PuC10O2N2H10Cl4 (P-1) / r2SCAN+rVV10 / bulk elastic modulus: 19 GPa